DFT results

Compound & Space group & Functional & Unscreened intraband plasma energy [eV] & Minimum unscreened plasma energy over polarizations [eV] & Lowest plasmon energy [eV] & Negative of the ratio of the real to the imaginary part of the permittivity at 633 nm & Absorptance averaged over the solar spectrum in the opaque limit [%] & Luminous transmittance of a 10 nm thick film [%] \\
\hline
tetragonal Sc₃Pd₂Ga & P4/mmm & r2SCAN meta-GGA & 4.89 & 3.94 & 12.36 & 0.27 & 43 & 39 \\